SrRuN₃ (space group No. 10) | DFT (r2SCAN) | vibrational free energy at 50 K: 72 meV per atom | vibrational free energy at 100 K: 70 meV per atom | vibrational free energy at 200 K: 58 meV per atom | vibrational free energy at 298 K: 38 meV per atom | vibrational free energy at 600 K: -57 meV per atom | vibrational free energy at 1000 K: -238 meV per atom
ordered Hg₀.₅Cd₀.₅S (space group No. 122) | r2SCAN+rVV10 | vibrational free energy at 50 K: 28 meV per atom | vibrational free energy at 100 K: 20 meV per atom | vibrational free energy at 200 K: -6 meV per atom | vibrational free energy at 298 K: -43 meV per atom | vibrational free energy at 600 K: -199 meV per atom | vibrational free energy at 1000 K: -465 meV per atom
Cd₂As₃I (space group No. 15) | r2SCAN+rVV10 | vibrational free energy at 50 K: 23 meV per atom | vibrational free energy at 100 K: 16 meV per atom | vibrational free energy at 200 K: -11 meV per atom | vibrational free energy at 298 K: -50 meV per atom | vibrational free energy at 600 K: -211 meV per atom | vibrational free energy at 1000 K: -485 meV per atom
VF₅ (space group No. 19) | r2SCAN+rVV10 | vibrational free energy at 50 K: 63 meV per atom | vibrational free energy at 100 K: 61 meV per atom | vibrational free energy at 200 K: 48 meV per atom | vibrational free energy at 298 K: 28 meV per atom | vibrational free energy at 600 K: -71 meV per atom | vibrational free energy at 1000 K: -257 meV per atom
Na₃NpO₄(OH)₂·2H₂O (space group No. 14) | DFT (r2SCAN) | vibrational free energy at 50 K: 142 meV per atom | vibrational free energy at 100 K: 140 meV per atom | vibrational free energy at 200 K: 131 meV per atom | vibrational free energy at 298 K: 115 meV per atom | vibrational free energy at 600 K: 38 meV per atom | vibrational free energy at 1000 K: -111 meV per atom
AgNiF₆ (space group No. 148) | r2SCAN+U | vibrational free energy at 50 K: 51 meV per atom | vibrational free energy at 100 K: 49 meV per atom | vibrational free energy at 200 K: 38 meV per atom | vibrational free energy at 298 K: 17 meV per atom | vibrational free energy at 600 K: -84 meV per atom | vibrational free energy at 1000 K: -277 meV per atom
Hg₃BeTe₄ (space group No. 121) | r2SCAN+rVV10 | vibrational free energy at 50 K: 21 meV per atom | vibrational free energy at 100 K: 12 meV per atom | vibrational free energy at 200 K: -20 meV per atom | vibrational free energy at 298 K: -64 meV per atom | vibrational free energy at 600 K: -240 meV per atom | vibrational free energy at 1000 K: -533 meV per atom
InRuO4 (space group P21/c) | DFT (r2SCAN) | vibrational free energy at 50 K: 68 meV per atom | vibrational free energy at 100 K: 66 meV per atom | vibrational free energy at 200 K: 58 meV per atom | vibrational free energy at 298 K: 42 meV per atom | vibrational free energy at 600 K: -41 meV per atom | vibrational free energy at 1000 K: -208 meV per atom